{"compound": "bare La2O3(0001) in its hexagonal polymorph", "system": "ordered monolayer of the sulfonic acid C4H10O3S (R-SO3H → RSO3* + H*, R = butyl, H* on a surface anion), areal density 3.74 nm⁻², 2-molecule supercell", "method": "optB88-vdW on rev-vdW-DF2 geometries", "remark": "not checked against measurements; includes a rearrangement of the surface", "energy change per molecule on reaction of the gas with the uncoated surface (negative if energy is released) [eV]": -3.08}
{"compound": "amorphous multicomponent oxide with In, Ga and Zn cations in a mole ratio of 1:4:1", "system": "O atom (bonded to 2 In, 1 Ga and 1 Zn at 1.83 to 2.28 Å), no defects, quench #7", "method": "LAK on r2SCAN geometries", "remark": "such values missed their lab check; a learned potential made the glass", "C_Q(¹⁷O) [MHz]": -3.12}
{"compound": "zircon-type ZrSiO4", "system": "v_O-N_O pair, charge 0, spin 1/2, about Cs symmetry, nucleus: Zr with 1 N at 2.11 Å and 7 O at 2.14 to 2.34 Å, 3.55 Å from the atom with the most spin", "method": "HSE06", "remark": "this charge is never the stable one; the isotropic part is numerically unsure by about 3 MHz; the isotropic part lacks core polarization", "A(⁹¹Zr) principal value (smallest in magnitude) [MHz]": -35.4, "intermediate-magnitude principal value of the ⁹¹Zr hyperfine tensor [MHz]": -35.7, "largest-magnitude principal value of the ⁹¹Zr hyperfine tensor [MHz]": -48.1}
{"compound": "aqueous Zr-O scission with HF2⁻ as the etching species (ZrF3-OZr(OH)3 cluster for ZrO2)", "system": "3 additional explicit H₂O, etchant at 1 mol L⁻¹, path starting with binding of the new group at the metal center", "method": "LC-ωPBE-D3(BJ)/SMD//B3LYP-D4", "remark": "this method missed its lab check; includes the metal's uptake of water; the metal may hold too few waters; forms with a further bridge, which can be much lower, were left out", "ΔG of TS2 relative to the separated reactants (Zr–F formation and Zr–O cleavage, 25 °C) [kJ mol⁻¹]": -91.9}